Computed values

RPBE//r2SCAN+rVV10 run on α-cristobalite SiO2(101) with 4.9 single silanols per nm², etch step (*O)2(*S)SiF + H(g) → (*O)(*S)SiF• + *OH (H• breaking the Si-O back bond, from the O side; S in place of one of the site's O neighbours), 1.63 nm² cell (remark: r2SCAN+rVV10 missed its lab check on barriers; a lower path may exist; semilocal DFT tends to lower or remove radicals' barriers) finished: intrinsic activation energy (relative to the adsorbed reactant) = 1.42 eV, TS energy relative to separated reactants = 1.50 eV, reverse barrier = 0.67 eV, largest cumulative energy rise between any state and a later one on the reaction pathway = 1.50 eV